First-principles data

Q: What does DD-r²SCANH with spin-orbit coupling give for SrRbCl3 (Pnma)?
A: The calculated bandgap is 8.87 eV.